DFT results

tetragonal Hf$_2$TiSiO$_8$ (I$\bar{4}$m2, tetragonal) by mBJ => electron effective mass m* 2.20 mₑ
epsilon-Ag$_3$Sn, +1.5% biaxial strain parallel to (001), zero out-of-plane strain by PBE+D3 => density of states N(E) averaged over approximately E$_F$ ± 0.2 eV 0.286 states/eV per atom
rhombohedral Ga$_3$Al$_4$P$_4$As$_3$ (R3m, rhombohedral) by DFT-PBE => directionally averaged hole effective mass (harmonic mean) 0.213 mₑ
MoZrS$_4$, 2D slab by DFT-PBE => ΔE$_f$ -1.0 eV/atom
monoclinic Ta$_2$VMn (P2/m, monoclinic), +1% biaxial strain parallel to (001) by MACE-MPA-0 (machine-learned potential) => E(ε) − E(0) 2.903 meV per atom, average in-plane stress (tensile positive) 2.997 GPa
cubic Cs$_2$PbF$_6$ (Fm$\bar{3}$m, cubic) by PBE+D3(BJ) => theoretical lowest direct band-gap energy E$_{dir}$ 3.743 eV
orthorhombic Sn$_4$Ge$_2$HfSiO$_{16}$ (Fmmm, orthorhombic), strained +3.6% in shear between [001] and [010] by PBE0@PBE => theoretical band gap 4.0 eV
monoclinic EuScMn$_4$P$_4$ (P2/m, monoclinic) by DFT-PBEsol => ΔE$_f$ -0.8 eV/atom
hexagonal WCrS$_4$ (P$\bar{6}$m2, hexagonal) by rev-vdW-DF2 => cell volume per atom 17 Å³ per atom
tetragonal Ga$_2$TaNbO$_8$ (I$\bar{4}$m2, tetragonal) by DFT (LDA) => directionally averaged hole effective mass (harmonic mean) 0.937 mₑ
rhombohedral ordered Sc$_{0.5}$Ga$_{0.5}$N (R$\bar{3}$m, rhombohedral), with the lattice vectors of ScAlN$_2$ by rev-vdW-DF2 => minimum optical phonon frequency ω$_{min}$ at the Γ point (imaginary modes negative) 142.0 cm-1
InAl3O6 (Cm), -0.5% biaxial strain in the (001) plane by SevenNet-0 (machine-learned potential) => cell volume per atom 11 Å³ per atom
rhombohedral LaSbTi$_2$O$_6$ (R3, rhombohedral) by DFT-PBE => crystal density 5.802 g/cm3, avg. NN distance r$_{NN}$ 2.071 Å, lattice constant a 5.683 Å, c 13.89 Å, mean distance d$_{avg}$ of the 6 nearest atoms from the Ti site 2.055 Å
trigonal HfSSe (P3m1, trigonal), +0.5% biaxial strain parallel to (0001) by PBE+D3(BJ) => lattice constant a 3.678 Å, c 5.901 Å, crystal density 6.955 g/cm3, avg. NN distance r$_{NN}$ 2.587 Å, distance from hafnium to the closest atom in its first coordination shell 2.543 Å, longest Hf–neighbour distance in the first coordination sphere 2.675 Å
cubic Hf$_4$C$_3$N (Pm$\bar{3}$m, cubic) by DFT-PBEsol => cell volume per atom 12 Å³ per atom
tetragonal MnFeNi (I4mm, tetragonal), +1.5% biaxial strain parallel to (001), zero out-of-plane strain by MEAM (force field) => E(ε) − E(0) 5.434 meV per atom, average in-plane stress (tensile positive) 4.752 GPa